an antiparallel bilayer of SnS2 on H-MoTe2 midway between AbA BaC and AbA CbA stacking (atomic planes listed from the bottom, A/B/C for anions, layers strained to share one in-plane unit cell) was studied in rev-vdW-DF2 (remark: not checked against measurements; rough, as the gap is nearly or fully closed), where its potential step (top vacuum minus bottom vacuum) equals -244.9 mV.
Within r²SCAN+rVV10//rev-vdW-DF2, the surface reaction SiH3Br_ads → SiH3_ads + Br_ads on single-crystal Mo(111) (remark: the same calculation in rev-vdW-DF2 missed its lab check; it probably has a faster way to split; no saddle was found on the path) is found to have an energy barrier of the proposed pathway from the adsorbed reactant of 0.01 eV and an apparent barrier along the proposed path, referenced to the gas-phase reactant of -2.32 eV.
Interstitial Ag in cubic Y2O3 (Ia-3) (with the pure elements as reservoirs) was studied in HSE06 (remark: a lower state may be missing; not checked against measurements), where its formation energy for EF in the middle of the band gap equals 3.55 eV, its thermodynamically stable charge state at EF = E_VBM + Eg/2 equals 1 e, its formation energy at the VBM for charge state +3 equals -0.50 eV, its formation energy at the VBM for charge state +2 equals -0.14 eV and its formation energy at the VBM for charge state +1 equals 0.72 eV.
A Be atom occupying an In lattice site in bixbyite indium(III) oxide (Ia-3, no. 206) (indium site having 6 oxygen neighbours, mean distance 2.19 Å, excess of spin-up over spin-down worth 1 μB at charge 0 and 0 μB at charge -1) was studied in r2SCAN (remark: the same atoms are lower as another defect; such values missed their lab check), where its effective vibrational quantum ħΩ at charge 0 along the generalized coordinate Q between charge states 0 and -1 equals 25 meV, its E_rel (q = -1, from the q = 0 geometry) equals 0.91 eV, its SHR in charge state -1, from the geometry of charge state 0 equals 24 and its effective vibrational quantum ħΩ at charge -1 along the generalized coordinate Q between charge states 0 and -1 equals 33 meV.
An O atom (bonded to 3 In and 1 Zn; 3.12 Å from the defect) at an O vacancy holding one H (charge -1; as H on metal; the missing O was bonded to 3 In; nearest metals In at 1.8 Å, In at 1.9 Å, In at 2.1 Å, Ga at 3.5 Å and In at 3.7 Å) in amorphous In-Ga-Zn oxide (In:Ga:Zn = 3:1:1) was studied in r2SCAN (remark: not checked against measurements; a learned potential made the glass; it may ionize in a larger cell; metals trap two of the electrons, and in HSE06 such forms are almost never as stable as charge +1; without the cell's charged background, about 0.2 eV higher per unit of positive charge; with the core hole its sign may differ), where its O 1s binding energy shift in the initial-state approximation, relative to the O mean in the pristine film equals 0.11 eV and its O 1s binding energy shift in the initial-state approximation, relative to the same atom without the defect equals 0.06 eV.
Interstitial B in diamond cubic Si (Fd-3m) (charge +1, no free-carrier scattering, 1e20 defects/cm³) was studied in HSE06 (partly with r²SCAN force constants) + T-matrix and Boltzmann transport (remark: the same calculation in r2SCAN missed its lab check on dopants that give free carriers; from a small supercell, whose images affect the defect strongly), where its reduction in lattice thermal conductivity at 300 K equals 31 % and its defect-induced thermal resistivity at 300 K equals 2.6 m K/kW.
Within RPBE on rescaled rev-vdW-DF2 geometries, the CoSi(100) slab with one B atom substituted at the Si site 0.6 Å below its Co/Si-terminated surface (remark: the same calculation in rev-vdW-DF2 missed its lab check on pure metals; the clean slab may be magnetic) is found to have a substitutional impurity formation energy (μ_B set by gaseous BH3 minus 3/2 H2, μ_Si by bulk solid Si) of 0.84 eV.
the reaction CH2C(CH2)CH2O* → CH2C(CH)CH2O* + H* on Ru(10-15) was studied in harmonic transition-state theory on RPBE//rev-vdW-DF2, where its log10 of the forward rate coefficient in s⁻¹ at 200 °C equals 3.8, its log10 of the forward rate coefficient in s⁻¹ at 300 °C equals 5.4, its log10 of the forward rate coefficient in s⁻¹ at 400 °C equals 6.5 and its log10 of the backward rate constant in site⁻¹ s⁻¹ at 300 °C and unit coverages equals 6.7.